crystal  case  method  remark  result
a-InGaZnO (In:Ga:Zn = 4:2:3)  96 O atoms, defect-free, quenched sample 3  DFT (r2SCAN)  such values missed their lab check; a learned potential made the glass  site-averaged absolute value of C_Q for ¹⁷O (all O sites) 3.49 MHz; magnitude of the ¹⁷O quadrupole coupling constant C_Q averaged over the 46 atoms with 3 metal nearest neighbors 4.70 MHz; magnitude of the ¹⁷O quadrupole coupling constant C_Q averaged over the 50 atoms with 4 metal nearest neighbors 2.37 MHz
amorphous In-Zn oxide (In:Zn = 1:3)  81 O atoms, defect-free, quenched sample 3  DFT (r2SCAN)  such values missed their lab check; a learned potential made the glass  site-averaged absolute value of C_Q for ¹⁷O (all O sites) 2.34 MHz; magnitude of the ¹⁷O quadrupole coupling constant C_Q averaged over the 4 atoms with 3 metal nearest neighbors 3.69 MHz; magnitude of the ¹⁷O quadrupole coupling constant C_Q averaged over the 74 atoms with 4 metal nearest neighbors 2.26 MHz; magnitude of the ¹⁷O quadrupole coupling constant C_Q averaged over the 3 atoms with 5 metal nearest neighbors 2.36 MHz
a-InGaZnO (In:Ga:Zn = 2:2:1)  98 O atoms, defect-free, quenched sample 4  DFT (r2SCAN)  such values missed their lab check; a learned potential made the glass  site-averaged absolute value of C_Q for ¹⁷O (all O sites) 4.05 MHz; magnitude of the ¹⁷O quadrupole coupling constant C_Q averaged over the 61 atoms with 3 metal nearest neighbors 4.80 MHz; magnitude of the ¹⁷O quadrupole coupling constant C_Q averaged over the 37 atoms with 4 metal nearest neighbors 2.82 MHz
low-density a-InGaZnO4 (ρ = 5.24 g/cm³)  defect-free  LAK on r2SCAN geometries  such values missed their lab check; a learned potential made the glass  ¹⁷O NMR quadrupolar coupling C_Q (mean absolute value, averaged over 8 melt-quench models) 3.77 MHz; lowest per-sample mean magnitude of the ¹⁷O nuclear quadrupole coupling constant C_Q across 8 quenched samples 3.59 MHz; average magnitude of the ¹⁷O quadrupole coupling constant C_Q, highest of 8 melt-quenched structures 3.92 MHz; scatter (1σ) of the mean size of the quadrupole coupling C_Q of ¹⁷O (over 8 quenched samples) 0.11 MHz; mean size of the quadrupole coupling C_Q of ⁶⁷Zn (mean over 8 quenched samples) 26.0 MHz; mean size of the quadrupole coupling C_Q of ⁶⁷Zn (lowest of 8 quenched samples) 23.3 MHz